Simulation summary

* PdAg3 (I4/mmm): r²SCAN enthalpy of formation -0.07 eV per atom
* Cs2KLaH6 (Fm-3m): an estimate of Ce³⁺'s light (r2SCAN+U ΔSCF and a learned potential's force constants, scaled to measurement) estimated Eem (Ce³⁺, 5d→4f) 1.96 eV
* Zr8Ge8Sb2AsTe5 (Cmm2): PBEsol magnetization M 0.00 μB per atom
* Na2NiGa6Al20O41 (C2/m): r²SCAN volume 9.8 Å3/atom
* Ta3Se7 (P-3): r2SCAN+rVV10 enthalpy of formation -0.82 eV per atom
* Hf3ZrO8 (P1), (11-1) surface: r²SCAN surface energy γ 1.25 J/m2
* K7NaZn4Ge4O15(O2) (P21): r²SCAN enthalpy of formation -1.79 eV per atom
* Ba2FeO4 (I4/mmm): r²SCAN incompressibility 99 GPa